Ru3MnW2 (space group P4/mmm)
functional: r2SCAN
remark: not the ground state; doubtful
largest on-site spin moment: 3.237 μB

Ta2LaKO6 (space group Fm-3m)
functional: optB88-vdW
heat of formation: -3.2 eV per atom

B3Al4As6P (space group Imm2)
functional: PET-OMAD-S (machine-learned potential)
lowest optical phonon frequency at Γ (imaginary shown as negative): 50.40 1/cm

AuUCsTe3 (space group Cmcm), (010) plane strained biaxially by +2.4%
functional: HSE06
remark: doubtful
computed bandgap energy: 1.2 eV

Zr3TiO8 (space group P-43m)
functional: PET-OMAD-S (machine-learned potential)
atomic volume: 11 A^3/atom

Ga4In3SbAs6 (space group Cm), (001) plane strained biaxially by +1%
functional: r2SCAN
strain energy per atom: 2.008 meV per atom
average in-plane normal stress (+ tensile, − compressive): 1.295 GPa

MnTlCsCl4Br2 (space group I-4m2)
functional: PBEsol+U
largest on-site spin moment: 3.569 μB

TaMoS4 (space group P-6m2), [0001] axis strained uniaxially by -1.5%
functional: LDA
D(E) averaged from about 0.2 eV below to about 0.2 eV above E_F: 0.412 states/eV per atom
strain energy per atom: 1.088 meV per atom
uniaxial tensile stress (negative in compression): -1.378 GPa